Simulation summary

1. trigonal Ga3AlN3As in P3m1: r2SCAN+SOC formation enthalpy -0.49 eV atom⁻¹
2. monoclinic La4Pt4MgCd in C2/m: DFT (LDA) (remark: doubtful: it includes the strain energy of another functional's geometry) energy relative to the composition-weighted average of La2Pt2Mg and La2Pt2Cd in their Immm forms -4.591 meV per atom
3. rutile SnO2 in P4_2/mnm, +1.5% biaxial strain in the (100) plane: HISS (remark: without LO-TO splitting) highest optical phonon frequency at Γ 802 cm⁻¹ [experiment: unstrained SnO2 (rutile, P42/mnm): highest zone-centre phonon = 776 cm⁻¹ (B2g Raman)]
4. hexagonal Nb2Ge in P-62m: DFT-HSE06 average DOS within approximately ±0.2 eV of the Fermi level 0.740 states/eV per atom
5. VPd in Pmma, -0.75% uniaxial strain along [100]: MEAM (force field) mean atomic volume 14.3 Å3/atom
6. hexagonal VSe in P6_3/mmc, -1% uniaxial strain along [0001]: MACE-MPA-0 (machine-learned potential) (remark: not the ground state) energy difference ΔE with respect to the unstrained lattice 0.299 meV per atom, σ (uniaxial, tension positive) -0.525 GPa
7. hexagonal Ru5Ni in P-6m2, at 20 GPa: PET-OMat-S (machine-learned potential) (remark: without LO-TO splitting) highest optical phonon frequency at Γ 308 cm⁻¹
8. tetragonal In2GaAl2P5 in I-4m2, +0.75% shear strain between [110] and [001]: DFT-r2SCAN average distance from each atom to its closest neighbor 2.411 angstrom, shortest bond length from Ga to its first coordination sphere 2.383 angstrom, longest center-to-vertex distance in the Ga coordination polyhedron 2.388 angstrom
9. tetragonal RbLi2VO4 in I-42m, on the lattice of KLi2VO4: DFT-PBEsol static dielectric constant κ 8.3
10. tetragonal VPt in P4/mmm, +2% uniaxial strain along [001], other dimensions held: PET-OMat-S (machine-learned potential) energy difference ΔE with respect to the unstrained lattice 6.122 meV per atom, σ (uniaxial, tension positive) 6.708 GPa
11. monoclinic ordered LaAl0.25Ga0.75 in Cm, -2% biaxial strain in the (001) plane: DFT-r2SCAN unit-cell parameter a 9.069 angstrom, unit-cell edge length b 8.366 angstrom, unit-cell parameter c 6.293 angstrom, mass density 5.907 g/cm^3, average distance from each atom to its closest neighbor 2.894 angstrom, shortest bond length from Ga to its first coordination sphere 2.584 angstrom
12. tetragonal HgF in I4/mmm, at 2 GPa: LDA+SOC lowest ω_opt(Γ) (< 0 if imaginary) 46.12 cm⁻¹
13. orthorhombic CsRbLi4Sb2 in Pmm2: DFT-PBEsol compression modulus 17 GPa
14. tetragonal TiNbZn2 in P4/mmm, +1% uniaxial strain along [100]: DFT-HSE06 mean atomic volume 15.7 Å3/atom
15. hexagonal LuNiZn4 in P-6m2: OFR2 computed Eg 0.00 eV
16. tetragonal ZrV2CuN in P4/mmm, on the lattice of ZrTi2CuN: DFT-r2SCAN (remark: without LO-TO splitting) highest optical phonon frequency at Γ 617 cm⁻¹